Computed values

At the LDA level, a neutral vacant Ge site (site 3 of 3) in SnGe<sub>3</sub>Si<sub>2</sub>N<sub>8</sub> (space group Pm, No. 6) (28-atom simulation cell) shows a net spin moment of the cell of 4 μB and a largest spin moment on one atom of 1.045 μB.

At the PBEsol level, a neutral vacant Li site (site 1 of 2) in Li<sub>2</sub>TaNbO<sub>6</sub> (space group R3, No. 146) (40-atom simulation cell) shows a net spin moment of the cell of 1 μB and a largest spin moment on one atom of 0.132 μB.

According to LDA, a neutral vacant Cr site in 2H-CrSe<sub>2</sub> (biaxially strained by +1% in the (0001) plane, cell of 24 atoms) (remark: doubtful: the moment doesn't fit the electron count, so bands are partly filled on this k-mesh) has a net spin moment of the cell of 2.908 μB and a largest spin moment on one atom of 1.015 μB.

According to PBEsol, a neutral Ta vacancy (site 2 of 3) in SrTaNO2 (space group C2/m) (40-atom cell) (remark: doubtful) has a net spin moment of the cell of 5 μB.

According to PW91, Re on the Mo site in MoWS<sub>4</sub> (space group P-6m2, No. 187) ((0001)-oriented, in-plane biaxial strain of -1%, 1 of 4 sites doped) (remark: doubtful) has a net spin moment of the cell of 0.000 μB and a largest spin moment on one atom of 0.000 μB.

According to PBE, Mg on the Al site (site 1 of 2) in GaAl<sub>5</sub>N<sub>6</sub> (space group P31m, No. 157) (1-in-15 replacement) has a net spin moment of the cell of 0.925 μB and a largest spin moment on one atom of 0.123 μB.

At the PBEsol level, Mn on the Cu site in wurtzite CuI (space group P6<sub>3</sub>mc, No. 186) (1-in-18 replacement) (remark: doubtful: the moment doesn't fit the electron count, so bands are partly filled on this k-mesh) shows a net spin moment of the cell of 4.239 μB and a largest spin moment on one atom of 3.678 μB.

According to PBE, P on the Se site (site 3 of 3) in In<sub>2</sub>Ga<sub>2</sub>Se<sub>3</sub>Te (space group P3m1, No. 156) (16.7% P substitution) (remark: doubtful) has a net spin moment of the cell of 0.101 μB and a largest spin moment on one atom of 0.021 μB.

According to RPBE, a neutral vacant As site in Al<sub>3</sub>AsSb<sub>2</sub> (space group P-4m2, No. 115) (24-atom simulation cell) (remark: doubtful) has a net spin moment of the cell of 0.327 μB and a largest spin moment on one atom of 0.070 μB.

At the PBEsol level, a neutral vacant O site (2-fold site) in ZnWO<sub>4</sub> (space group P2/c, No. 13) (24-atom simulation cell) (remark: doubtful) shows a net spin moment of the cell of 1.968 μB.

At the PBEsol level, a neutral As vacancy (site 1 of 5) in In4GaAs5 (space group R3m) (30-atom cell) (remark: doubtful: the moment doesn't fit the electron count, so bands are partly filled on this k-mesh) shows a net spin moment of the cell of 0.603 μB and a largest spin moment on one atom of 0.056 μB.

According to LDA (VWN), a neutral vacant Ge site in tetragonal GeO<sub>2</sub> (24-atom simulation cell) (remark: doubtful: the moment doesn't fit the electron count, so bands are partly filled on this k-mesh) has a net spin moment of the cell of 3.657 μB and a largest spin moment on one atom of 0.455 μB.

At the PBE level, vanadium on the Zr site in cubic SrZrO<sub>3</sub> (space group Pm-3m, No. 221) (1-in-8 replacement) shows a net spin moment of the cell of 1 μB and a largest spin moment on one atom of 0.769 μB.

According to PBEsol, In substituting for Ge (4-fold site) in γ-Ge3N4 (space group Fd-3m) (16.7% In) has a net spin moment of the cell of 0.999 μB and a largest spin moment on one atom of 0.140 μB.

According to r2SCAN, a neutral N interstitial in Mg<sub>2</sub>SnSiN<sub>4</sub> (space group I-4, No. 82) (32-atom simulation cell) has a net spin moment of the cell of 1 μB and a largest spin moment on one atom of 0.417 μB.

According to PBEsol, Si substituting for P in Na4HgP2 (space group R-3m) (1 in 8) (remark: doubtful: the moment doesn't fit the electron count, so bands are partly filled on this k-mesh) has a net spin moment of the cell of 0.778 μB and a largest spin moment on one atom of 0.133 μB.

According to PBE, Sb on the S site (next to 1 Mg and 3 Zn) in Mg<sub>2</sub>Zn<sub>2</sub>S<sub>3</sub>Se (space group P3m1, No. 156) (doped with 16.7% antimony, biaxially strained by +1.6% in the ordered crystal's own (0001) plane) (remark: doubtful) has a net spin moment of the cell of 0.306 μB and a largest spin moment on one atom of 0.106 μB.

At the vdW-DF-cx level, a neutral vacant S site in shandite Co<sub>3</sub>Sn<sub>2</sub>S<sub>2</sub> (28-atom simulation cell) shows a net spin moment of the cell of 4 μB and a largest spin moment on one atom of 0.747 μB.

At the PBE level, Ni on the Li site (6-fold site) in alpha-Li<sub>3</sub>N (1-in-24 replacement) shows a net spin moment of the cell of 1.052 μB and a largest spin moment on one atom of 0.781 μB.

According to HSE06, Si on the In site (next to 1 In and 3 Se) in In<sub>2</sub>SeS (space group P-6m2, No. 187) (25% Si-doped, under +0.8% (0001) epitaxial strain) (remark: doubtful) has a net spin moment of the cell of 0.040 μB and a largest spin moment on one atom of 0.012 μB.

According to r2SCAN, a neutral Sb-on-Ga antisite defect (site 4 of 4) in InGa<sub>4</sub>AlSb<sub>6</sub> (space group P3m1, No. 156) (36-atom simulation cell) (remark: doubtful) has a net spin moment of the cell of 0.438 μB and a largest spin moment on one atom of 0.046 μB.

According to PBE, a neutral vacant Sb site (next to 1 Al and 3 In) in InAlSb<sub>2</sub> (space group R3m, No. 160) (28-atom simulation cell) (remark: doubtful) has a net spin moment of the cell of 0.010 μB and a largest spin moment on one atom of 0.002 μB.

At the PBEsol level, Ga on the Pt site (next to 3 S and 3 Se) in a sheet of Pt<sub>4</sub>S<sub>4</sub>TeSe<sub>3</sub> (8.33% Ga substitution) (remark: doubtful) shows a net spin moment of the cell of 0.498 μB and a largest spin moment on one atom of 0.044 μB.

According to RPBE+D3, a neutral vacant N site (site 8 of 8) in GeSi<sub>5</sub>N<sub>8</sub> (space group Pm, No. 6) (28-atom simulation cell) (remark: doubtful) has a net spin moment of the cell of 0.499 μB and a largest spin moment on one atom of 0.098 μB.